Computed values

PET-OMAD, Reuss's bound at 300 K (on a structure that the potential relaxed and DFT didn't) predicts that Hf2WB2 (#127) has a Reuss-averaged bulk modulus BR at 300 K (ML potential) of 193 GPa.
a learned potential, Reuss's bound at 300 K, on a structure that the potential relaxed and DFT didn't predicts that Li3In (#225) has a Reuss-averaged bulk modulus BR at 300 K (ML potential) of 22.6 GPa.
a learned potential, Reuss's bound at 300 K, on a structure that the potential relaxed and DFT didn't predicts that CsKMg2F6 (Fm-3m) has a Reuss-averaged bulk modulus BR at 300 K (ML potential) of 71.2 GPa.
a learned potential, Reuss's bound at 300 K, on a structure that the potential relaxed and DFT didn't predicts that Mg6Ni16Si7 (Fm-3m) has a Reuss-averaged bulk modulus BR at 300 K (ML potential) of 146.6 GPa.
a learned potential, Reuss's bound at 300 K, on a structure that the potential relaxed and DFT didn't gives PrMgCu2 (#194) a Reuss-averaged bulk modulus BR at 300 K (ML potential) of 63.4 GPa.
PET-OMAD, Reuss's bound at 300 K (on a structure that the potential relaxed and DFT didn't) gives MgBe2P2 (#164) a Reuss-averaged bulk modulus BR at 300 K (ML potential) of 87 GPa.
PET-OMAD, Reuss's bound at 300 K, on a structure that the potential relaxed and DFT didn't gives CaRu2P2 (#139) a Reuss-averaged bulk modulus BR at 300 K (ML potential) of 81.9 GPa.
a learned potential, Reuss's bound at 300 K, on a structure that the potential relaxed and DFT didn't predicts that Zr3Si2 (#127) has a Reuss-averaged bulk modulus BR at 300 K (ML potential) of 136.9 GPa.
a learned potential, Reuss's bound at 300 K, on a structure that the potential relaxed and DFT didn't gives Li4ZnP2 (#25) a Reuss-averaged bulk modulus BR at 300 K (ML potential) of 48.7 GPa.
PET-OMAD, Reuss's bound at 300 K (on a structure that the potential relaxed and DFT didn't) gives yttrium titanium tantalate (YTiTaO6) (#149) a Reuss-averaged bulk modulus BR at 300 K (ML potential) of 147 GPa.
PET-OMat, Reuss's bound at 300 K (on a structure that the potential relaxed and DFT didn't) gives K2LiVF6 (#225) a Reuss-averaged bulk modulus BR at 300 K (ML potential) of 35 GPa.
a learned potential, Reuss's bound at 300 K, on a structure that the potential relaxed and DFT didn't predicts that GdCo2B6 (#71) has a Reuss-averaged bulk modulus BR at 300 K (ML potential) of 219.3 GPa.
a learned potential, Reuss's bound at 300 K, on a structure that the potential relaxed and DFT didn't gives Zr5CuBi3 (#193) a Reuss-averaged bulk modulus BR at 300 K (ML potential) of 112.4 GPa.
a learned potential, Reuss's bound at 300 K, on a structure that the potential relaxed and DFT didn't predicts that TiNiGe (Pnma) has a Reuss-averaged bulk modulus BR at 300 K (ML potential) of 156.9 GPa.
PET-OMAD, Reuss's bound at 300 K (on a structure that the potential relaxed and DFT didn't) gives TaSbAs (#12) a Reuss-averaged bulk modulus BR at 300 K (ML potential) of 113 GPa.
a learned potential, Reuss's bound at 300 K, on a structure that the potential relaxed and DFT didn't predicts that Nb5B3C (#63) has a Reuss-averaged bulk modulus BR at 300 K (ML potential) of 254.1 GPa.
a learned potential, Reuss's bound at 300 K, on a structure that the potential relaxed and DFT didn't gives Y2TiOs3Al8 (#63) a Reuss-averaged bulk modulus BR at 300 K (ML potential) of 125.5 GPa.
a learned potential, Reuss's bound at 300 K, on a structure that the potential relaxed and DFT didn't predicts that Zr5Si3B (#193) has a Reuss-averaged bulk modulus BR at 300 K (ML potential) of 143.6 GPa.
a learned potential, Reuss's bound at 300 K, on a structure that the potential relaxed and DFT didn't gives BaSrPt (#160) a Reuss-averaged bulk modulus BR at 300 K (ML potential) of 18 GPa.
a learned potential, Reuss's bound at 300 K, on a structure that the potential relaxed and DFT didn't predicts that Mg2Rh2Ge (#127) has a Reuss-averaged bulk modulus BR at 300 K (ML potential) of 109.8 GPa.
a learned potential, Reuss's bound at 300 K, on a structure that the potential relaxed and DFT didn't predicts that KBaP (#189) has a Reuss-averaged bulk modulus BR at 300 K (ML potential) of 30.3 GPa.
a learned potential, Reuss's bound at 300 K, on a structure that the potential relaxed and DFT didn't gives CaAgSb (#216) a Reuss-averaged bulk modulus BR at 300 K (ML potential) of 54 GPa.
a learned potential, Reuss's bound at 300 K, on a structure that the potential relaxed and DFT didn't gives HoScB4 (#47) a Reuss-averaged bulk modulus BR at 300 K (ML potential) of 176.4 GPa.
a learned potential, Reuss's bound at 300 K, on a structure that the potential relaxed and DFT didn't predicts that Ni7Ga9 (#164) has a Reuss-averaged bulk modulus BR at 300 K (ML potential) of 134.6 GPa.